First-principles data

Formula  Symmetry  System  Method  Remark  Result  experiment
Hg₃Zn₂Te₅  No. 44  -  Stillinger-Weber (force field)  without LO-TO splitting  top zone-centre optical mode 259 1/cm  -
Nb₃Pd  No. 223  -  LDA  -  E_form -0.2 eV atom⁻¹  -
Al₃N₂P  No. 119  -  PBEsol  -  E_form -0.9 eV atom⁻¹  -
Al₂NP  No. 160  (0001) plane strained biaxially by -3%  N12  -  energy relative to the unstrained structure 18.02 meV per atom; avg. in-plane stress (+ = tension) -5.546 GPa  -
Ca₂Co₃Au  No. 166  -  vdW-DF-C09  -  average volume per atom 16 A^3/atom  -
awaruite (Ni₃Fe)  -  ε_biax = +2.4% in the (001) plane, all other strains zero  PBEsol  -  magnetic moment per atom 1.2 μB/atom  unstrained Fe0.25Ni0.75 (Pm-3m): saturation moment per atom 1.22 μB (single crystal, 300 K, atomically ordered, volume magnetization)
AgHS  No. 39  (100) plane strained biaxially by -1.5%  rVV10  -  average volume per atom 19 A^3/atom  -
BaMg₃La₂  No. 123  ε_[110] = -1.5%, uniaxial  PBEsol  -  N(E) within ~0.2 eV of EF 0.922 states/eV per atom; energy relative to the unstrained structure 0.949 meV per atom; stress along the uniaxial loading direction (positive for tension) -0.673 GPa  -
KAlSiO₄  No. 82  -  vdW-DF-cx  -  E_form -2.8 eV atom⁻¹  KAlSiO4 (kaliophilite): formation enthalpy -2124.7 kJ/mol (298.15 K)
Cu₂CdTiS₄  No. 121  -  r2SCAN  doubtful  ε∞ (isotropic average) 9.582; n∞ (orientational average) 3.095  -
Tl₂ZrF₆  No. 164  -  TPSSh  -  theoretical min. direct gap 5.967 eV  -
ScC₂  No. 191  -  HSE03  -  average volume per atom 8 A^3/atom  -
Ir₃Ga  No. 65  -  r2SCAN+SOC  -  theoretical band-gap energy 0.0 eV  -
arsenic triselenide  No. 166  ε_biax = +3.6% in the (0001) plane, all other strains zero  PBEsol+D3  doubtful: the gap is so narrow that the bands may be crossed or inverted  theoretical min. direct gap 0.381 eV  unstrained As2Se3 (phase not stated): smallest direct gap 2.0 eV (single crystal, 300 K, optical absorption)
Co₃PtMn₄  No. 229  -  PET-OMat-S (machine-learned potential)  without LO-TO splitting  top zone-centre optical mode 300 1/cm  -
InGa₃PSb₂As  No. 25  ε_[001] = -3%, uniaxial  M06-SX  -  theoretical min. direct gap 0.659 eV  -
Cu2PbTe3  Imm2  on the lattice of Cu2SnTe3  PBEsol  -  N(E) within ~0.2 eV of EF 0.503 states/eV per atom  -
Ti₂ZrS₄Se₂  No. 156  ε_biax = +1% in the (0001) plane, all other strains zero  r2SCAN+D3(BJ)  -  lowest zone-centre optic mode frequency (negative when imaginary) 24.82 1/cm  -
CoPtNi2N  P4/mmm  -  MACE-MPA-0 (machine-learned potential)  not the ground state  E_form 0.0 eV atom⁻¹  -
Sc₃Ir₂In  No. 123  -  PBEsol  -  E_form -0.8 eV atom⁻¹  -
KNaMgTe₂  No. 119  -  PBEsol  -  hole conductivity effective mass (directional harmonic mean) 0.676 m_0; stiffness matrix element C11 36.61 GPa; stiffness matrix element C12 9.41 GPa; stiffness matrix element C13 8.38 GPa; stiffness matrix element C33 32.62 GPa  -
SrMgAg  I4/mmm  -  PBEsol  -  out-of-plane (c-axis) ρλ product 23.80 10⁻¹⁶ Ω m²  -
B₃AlAsSb₃  No. 160  -  HSEsol  -  theoretical band-gap energy 0.0 eV  -
Ca2PtSe  P4/mmm  -  PET-MAD-S 1.6+D3(BJ) (machine-learned potential)  -  average volume per atom 25 A^3/atom  -
La₂Ni₂GaAs  No. 187  -  PBEsol+DMFT  -  highest long-lived on-site d-electron moment in the paramagnetic (PM) phase 0.091 μ_B; highest instantaneous on-site magnetic moment of the d electrons 1.007 μ_B; quasiparticle mass renormalisation 1.182  -
Rb2K2CdBi2  R-3m  -  PBEsol  -  compression modulus 11 GPa  -
La₂PtPd  No. 225  -  PBEsol  -  stiffness matrix element C44 13.98 GPa; Poisson's ratio from the Hill-averaged bulk and shear moduli 0.408; longitudinal sound speed in the polycrystalline material 3.291 km/s; polycrystalline shear wave velocity 1.296 km/s; Debye temperature from elastic wave velocities 152.8 K  -
yttrium oxyselenide  No. 164  -  PBEsol  -  lowest zone-centre optic mode frequency (negative when imaginary) 138.8 1/cm; lattice thermal conductivity at 300 K, averaged over x, y and z 15.06 W m-1 K-1; κL perpendicular to c at 300 K 15.65 W m-1 K-1; c-axis κ_lat at 300 K 13.88 W m-1 K-1; isotropic average of the lattice thermal conductivity tensor at 300 K in the absence of isotopic disorder 15.69 W m-1 K-1  -
CaMg₂Te₃  No. 71  -  PBEsol  -  lowest zone-centre optic mode frequency (negative when imaginary) 62.30 1/cm; ε∞ (isotropic average) 8.220; n∞ (orientational average) 2.867  -
Cs3TaS2Se2  Fmm2  -2% biaxial strain in the (001) plane  HSE06  -  average volume per atom 39 A^3/atom  -
KAuSe₂  No. 127  (100) plane strained biaxially by -1%  HSE06  -  theoretical band-gap energy 1.8 eV  -
Mg₆LaZr  No. 123  -  HISS  -  N(E) within ~0.2 eV of EF 0.468 states/eV per atom  -